Simulation summary

Compound, Case, Theory, Remark, Result
N dangling bond (backed by two Si) with O in place of the N near the interface of nitrided SiO2 on Si(001), "in the amorphous SiO2, 2.0 Å away from interface 2", r²SCAN, one site in one model; not checked against measurements, passivation reaction energy (negative if exothermic) exchanging atoms with O2 molecules and N2 molecules (Fermi level at mid-gap of Si) -4.31 eV
N dangling bond (backed by three Ga) with O in place of the N near the interface of Al2O3 on GaN(0001), "interface 2 (Al2O3 on N-polar GaN(000-1)), 1.3 Å into the GaN", r²SCAN, one site in one model; not checked against measurements, passivation reaction energy (negative if exothermic) exchanging atoms with O2 molecules and N2 molecules (Fermi level at mid-gap of GaN) -4.01 eV
N dangling bond (backed by two Al and one Ga) with O in place of the N near the interface of SiO2 on the polar faces of Al0.25Ga0.75N, "interface 2 (SiO2 on N-polar Al0.25Ga0.75N(000-1)), 1.0 Å into the Al0.25Ga0.75N", r²SCAN, one site in one model; not checked against measurements, passivation reaction energy (negative if exothermic) exchanging atoms with O2 molecules and N2 molecules (Fermi level at mid-gap of Al0.25Ga0.75N) -4.42 eV
an N dangling bond (backed by three Ga) with O in place of the N near the interface of Al2O3 on Al0.25Ga0.75N(0001), "1.2 Å into the Al0.25Ga0.75N from interface 2, the N face, (000-1), of Al0.25Ga0.75N against Al2O3", HSE, one site in one model; not checked against measurements, passivation reaction energy (negative if exothermic) exchanging atoms with O2 molecules and N2 molecules (Fermi level at mid-gap of Al0.25Ga0.75N) -4.09 eV